First-principles data

Compound  Case  Theory  Remark  Result
monoclinic hafnium oxide  Ti-S pair (Ti_Hf–S_O), charge +1, spin 1/2, on the O site with 3 Hf at a mean 2.08 Å, about C1 symmetry, nucleus: Hf with 6 O at 2.07 to 2.19 Å and 1 S at 2.49 Å, 2.49 Å from the atom with the most spin  HSE06 hybrid DFT  this charge is never the stable one  spin density integrated over the atom's Voronoi cell 0.000 electrons; p-projected spin magnetization within the atom's PAW sphere -0.001 electrons; d-orbital spin population in the atom's PAW sphere -0.002 electrons
diamond (carbon)  substitutional Pd impurity (Pd_C), charge -1, spin 3/2, about Td symmetry, nucleus: C with 4 C at 1.52 to 1.55 Å, 3.93 Å from the atom with the most spin, mean of 12 alike  r2SCAN on HSE06 geometries  -  spin density integrated over the atom's Voronoi cell 0.031 electrons